First-principles data

Calculations on the RhSi(110)/AlInP2(112) [zincblende (110)] interface with r2SCAN+rVV10 (remark: this method failed a lab check: work of separation) yield a work of separation of 1.45 J/m².
With r2SCAN+rVV10, we obtain for the AgGaTe2(101)/AlGaAs2(100) [zincblende (110)] interface a work of separation of 0.67 J/m², a shortest distance across of 2.46 Å and an interface dipole of 0.05 eV.